Simulation summary

Within HSE06 on r2SCAN geometries, an O atom (bonded to 2 Ga and 2 Zn at 1.83 to 2.16 Å) in amorphous In-Ga-Zn oxide (In:Ga:Zn = 3:2:1) (defect-free, quenched sample 1) (remark: such values missed their lab check; a learned potential made the glass) is found to have a C_Q (e²qQ/h) of ¹⁷O of -3.29 MHz. Within LAK on r2SCAN geometries, an O atom (bonded to 4 In; 3.53 Å from the defect) at interstitial H (charge -1; as a hydroxyl; nearest metals In at 2.6 Å, Ga at 2.8 Å, Ga at 2.8 Å, In at 2.9 Å and Ga at 3.0 Å) in amorphous indium gallium oxide with an atomic In:Ga ratio of 3:1 (remark: such values missed their lab check; a learned potential made the glass; it may ionize in a larger cell; metals trap two of the electrons, and in HSE06 such forms are almost never as stable as charge +1) is found to have a C_Q (e²qQ/h) of ¹⁷O of -2.03 MHz. Within HSE06 on r2SCAN geometries, an O atom (bonded to 1 In, 1 Ga and 1 Zn; 3.97 Å from the defect) at an O vacancy (charge +2; the missing O was bonded to 1 In, 1 Ga and 1 Zn; nearest metals In at 2.2 Å, Zn at 2.7 Å, Ga at 2.8 Å, Zn at 3.0 Å and Zn at 3.2 Å) in low-density a-InGaZnO$_{4}$ (ρ = 5.24 g/cm³) (remark: such values missed their lab check; a learned potential made the glass) is found to have a C_Q (e²qQ/h) of ¹⁷O of 4.07 MHz. Within LAK on r2SCAN geometries, an O atom (bonded to 3 Zn at 1.86 to 1.96 Å) in amorphous In-Ga-Zn oxide (In:Ga:Zn = 3:1:2) (defect-free, quenched sample 7) (remark: such values missed their lab check; a learned potential made the glass) is found to have a C_Q (e²qQ/h) of ¹⁷O of 4.41 MHz. Within HSE06 on r2SCAN geometries, an O atom (bonded to 2 In and 2 Zn; 2.99 Å from the defect) at an O vacancy holding one H (charge -1; as H on metal; the missing O was bonded to 3 In; nearest metals In at 2.1 Å, In at 2.1 Å, In at 2.3 Å, In at 3.5 Å and Zn at 3.5 Å) in amorphous indium zinc oxide with an atomic In:Zn ratio of 1:5 (remark: such values missed their lab check; a learned potential made the glass; it may ionize in a larger cell; metals trap two of the electrons, and in HSE06 such forms are almost never as stable as charge +1) is found to have a C_Q (e²qQ/h) of ¹⁷O of 0.76 MHz. Within DFT (r2SCAN), an O atom (bonded to 1 In and 2 Ga; 3.27 Å from the defect) at interstitial H (charge -1; as a hydroxyl; nearest metals Zn at 2.5 Å, In at 2.8 Å, In at 2.8 Å, Ga at 3.0 Å and Ga at 3.1 Å) in amorphous In-Ga-Zn-O (In:Ga:Zn = 4:1:1) (remark: such values missed their lab check; a learned potential made the glass; it may ionize in a larger cell; metals trap two of the electrons, and in HSE06 such forms are almost never as stable as charge +1) is found to have a C_Q (e²qQ/h) of ¹⁷O of 5.66 MHz and an electric-field-gradient (EFG) asymmetry η of 0.39. An O atom (bonded to 1 In, 2 Ga and 1 Zn at 1.92 to 2.10 Å) in amorphous In-Ga-Zn-O (In:Ga:Zn = 1:3:2) (defect-free, quenched sample 1) was studied in HSE06 on r2SCAN geometries (remark: such values missed their lab check; a learned potential made the glass), where its C_Q (e²qQ/h) of ¹⁷O equals 2.64 MHz. Within LAK on r2SCAN geometries, an O atom (bonded to 1 In and 2 Ga; 2.51 Å from the defect) at interstitial H (charge -1; as H on metal; nearest metals In at 1.8 Å, Ga at 2.7 Å, In at 2.9 Å, Ga at 3.3 Å and Ga at 3.7 Å) in amorphous In-Ga-Zn oxide (In:Ga:Zn = 2:2:1) (remark: such values missed their lab check; a learned potential made the glass; usually not the lowest form at this charge; includes a lasting rearrangement of the glass) is found to have a C_Q (e²qQ/h) of ¹⁷O of 4.71 MHz. An O atom (bonded to 1 In, 2 Ga and 1 Zn at 1.84 to 2.32 Å) in amorphous In-Ga-Zn oxide (In:Ga:Zn = 2:1:2) (defect-free, quenched sample 2) was studied in LAK on r2SCAN geometries (remark: such values missed their lab check; a learned potential made the glass), where its C_Q (e²qQ/h) of ¹⁷O equals 2.30 MHz. An O atom (bonded to 4 Zn; 2.60 Å from the defect) at an O vacancy holding two H (charge 0; as two H on metals; the missing O was bonded to 3 In and 1 Zn; nearest metals Zn at 1.9 Å, In at 2.1 Å, In at 2.2 Å, In at 2.7 Å and Zn at 3.2 Å) in amorphous indium zinc oxide with an atomic In:Zn ratio of 1:1 was studied in DFT (r2SCAN) (remark: such values missed their lab check; a learned potential made the glass), where its C_Q (e²qQ/h) of ¹⁷O equals 2.16 MHz and its electric-field-gradient (EFG) asymmetry η equals 0.51. Within LAK on r2SCAN geometries, an O atom (bonded to 1 Ga and 2 Zn; 3.02 Å from the defect) at an O vacancy holding one H (charge +1; as H on metal; the missing O was bonded to 1 Ga and 2 Zn; nearest metals Ga at 1.9 Å, Zn at 2.0 Å, Zn at 2.3 Å, In at 3.0 Å and Ga at 3.4 Å) in amorphous In-Ga-Zn-O (In:Ga:Zn = 5:1:3) (remark: such values missed their lab check; a learned potential made the glass) is found to have a C_Q (e²qQ/h) of ¹⁷O of 5.12 MHz. An O atom (bonded to 3 In and 1 Zn at 2.12 to 2.26 Å) in amorphous In-Ga-Zn-O (In:Ga:Zn = 4:2:3) (defect-free, quenched sample 4) was studied in DFT (r2SCAN) (remark: such values missed their lab check; a learned potential made the glass), where its C_Q (e²qQ/h) of ¹⁷O equals -3.55 MHz and its electric-field-gradient (EFG) asymmetry η equals 0.36. Within HSE06 on r2SCAN geometries, an O atom (bonded to 3 In; 3.41 Å from the defect) at interstitial H (charge -1; as H on metal; nearest metals In at 2.1 Å, In at 2.2 Å, In at 2.2 Å, In at 2.9 Å and Zn at 2.9 Å) in amorphous In-Ga-Zn-O (In:Ga:Zn = 5:1:6) (remark: such values missed their lab check; a learned potential made the glass; usually not the lowest form at this charge) is found to have a C_Q (e²qQ/h) of ¹⁷O of 3.40 MHz. An O atom (bonded to 4 In; 2.71 Å from the defect) at an O vacancy holding one H (charge +1; as H on metal; the missing O was bonded to 4 In; nearest metals In at 2.1 Å, In at 2.2 Å, In at 2.3 Å, In at 2.6 Å and In at 3.5 Å) in amorphous In-Ga-Zn-O (In:Ga:Zn = 10:1:1) was studied in LAK on r2SCAN geometries (remark: such values missed their lab check; a learned potential made the glass), where its C_Q (e²qQ/h) of ¹⁷O equals -1.18 MHz. Within DFT (r2SCAN), an O atom (bonded to 2 In and 1 Ga; 3.38 Å from the defect) at an O vacancy holding one H (charge -1; as H on metal; the missing O was bonded to 2 In and 1 Ga; nearest metals In at 1.8 Å, In at 2.1 Å, Ga at 2.1 Å, In at 3.7 Å and Ga at 3.7 Å) in amorphous In-Ga oxide (In:Ga = 1:1) (remark: such values missed their lab check; a learned potential made the glass; metals trap two of the electrons, and in HSE06 such forms are almost never as stable as charge +1) is found to have a C_Q (e²qQ/h) of ¹⁷O of 4.53 MHz and an electric-field-gradient (EFG) asymmetry η of 0.40. An O atom (bonded to 2 In and 1 Zn; 3.59 Å from the defect) at interstitial H (charge +1; as a hydroxyl; nearest metals Zn at 2.3 Å, Ga at 2.4 Å, Zn at 2.9 Å, Zn at 3.0 Å and In at 3.0 Å) in amorphous In-Ga-Zn oxide (In:Ga:Zn = 2:1:1) was studied in HSE06 on r2SCAN geometries (remark: such values missed their lab check; a learned potential made the glass; the structure isn't a minimum in HSE06), where its C_Q (e²qQ/h) of ¹⁷O equals 3.98 MHz.